Calculated properties

orthorhombic InAlPAs (Pmm2), pressurized to 6 GPa; GGA-PBEsol; volume: 22.3 Å³/atom
rhombohedral Pb4SnS2Se3 (R3m); r²SCAN; computed band gap: 0.42 eV
orthorhombic VAu2 (Cmcm); HSE; computed band gap: 0.00 eV
tetragonal PbCuAsS4 (I-4), I-4-ordered, unlike-pair fraction 33%; r²SCAN; volume: 23.5 Å³/atom
orthorhombic WNb2O6 (C222); MACE-MPA-0 (machine-learned potential); bulk modulus: 36 GPa
SrPbLa2CoTe2O12 (R3); GGA-PBEsol (remark: doubtful: two programs disagree under PBEsol); largest spin moment on one atom: 2.498 μB
hexagonal BaPdO3 (P63mc); HSE; computed smallest direct gap: 3.659 eV
rhombohedral SrB2S4 (R-3); r²SCAN; shear modulus (Hill average): 10.75 GPa; Young's modulus (Hill average): 28.73 GPa; elastic constant C11: 78.64 GPa; elastic constant C12: 37.27 GPa; elastic constant C13: 11.89 GPa
triclinic HgGaCl4 (P-1); SCAN+rVV10; computed smallest direct gap: 3.296 eV
cubic TiFeNiZn (F-43m), using the TiFeNiAl cell parameters; GGA-PBEsol (remark: doubtful); magnetic moment: 0.00 μB/atom
cubic RuAuP (F-43m); r²SCAN; formation energy: 0.04 eV/atom
cubic FeIrPtGa (F-43m); GGA-PBEsol (remark: doubtful: the cell is unstable against strain in DFT); elastic constant C11: 136.5 GPa; elastic constant C12: 273.6 GPa; elastic constant C44: 71.22 GPa
hexagonal ReIr3 (P63/mmc); LDA+SOC; computed band gap: 0.00 eV
tetragonal CuNiO2 (I4122), +3% equibiaxial strain in (100), other strain components zero; HSE; density of states within about 0.2 eV of the Fermi level: 0.374 states/eV per atom; energy relative to the unstrained cell: 24.43 meV/atom; mean in-plane stress, positive in tension: 11.95 GPa
tetragonal Cd2GeSe4 (I-42m); r²SCAN; formation energy: -0.56 eV/atom
YGeTaO6 (P312); BLYP (remark: doubtful: it includes the strain energy of another functional's geometry); energy relative to the P-31c order: 1.837 meV/atom
tetragonal PdIn2 (I4/mcm); GGA-PBEsol (remark: doubtful); density of states within about 0.2 eV of the Fermi level: 0.370 states/eV per atom
monoclinic PbCdSn2Se4 (P2/m); r²SCAN; formation energy: -0.51 eV/atom
Zr2FeAl3 (R-3m), spins parallel; GGA-PBEsol; lattice constant a: 5.235 Å; lattice constant c: 12.45 Å; density: 5.381 g/cm³; mean distance to the nearest neighbour: 2.701 Å
rhombohedral La2SnI2 (R-3m); HSE06+D3; lattice constant a: 4.629 Å; lattice constant c: 32.95 Å; density: 5.300 g/cm³; mean distance to the nearest neighbour: 3.253 Å
monoclinic SnH2F2 (C2/c), pressurized to 1 GPa; r2SCAN+D3(BJ) (remark: doubtful); electron effective mass: 0.82 m_e
trigonal SiF2O3S2 (P3121); rev-vdW-DF2; volume: 15.6 Å³/atom
hexagonal Sc3Pd2GaSn3 (P-6), using the Sc3Pd2Al3Ga cell parameters; HSE; computed band gap: 0.00 eV
triclinic C18H16N2O4 (P-1), pressurized to 3 GPa; PBEsol+D3(BJ) (remark: doubtful); electron effective mass: 2.61 m_e
rhombohedral Bi3Se4 (R-3m); HSE; density of states within about 0.2 eV of the Fermi level: 0.346 states/eV per atom
cubic Ti7InN2 (Fm-3m); rMS-RPBEl; formation energy: -0.78 eV/atom
Cs3SO4H (P-43m); SevenNet-l3i5 (machine-learned potential); bulk modulus: 23 GPa
rhombohedral MgPb3S3Se (R3m), +4.5% equibiaxial strain in (0001), other strain components zero; r²SCAN; median energy of the optical transitions: 3.527 eV; energy relative to the unstrained cell: 37.52 meV/atom; mean in-plane stress, positive in tension: 4.942 GPa
cubic CaLaGa4 (F-43m), using the CaLaAl4 cell parameters; GGA-PBEsol; density of states within about 0.2 eV of the Fermi level: 0.574 states/eV per atom
orthorhombic CdBe4S3Te2 (Imm2); r²SCAN; elastic Debye temperature: 377.8 K
monoclinic TaPtTe4 (P2/m); DFT-LDA; density of states within about 0.2 eV of the Fermi level: 0.598 states/eV per atom
Co2Ga2Sn (P-3m1); GGA-PBEsol; volume: 14.7 Å³/atom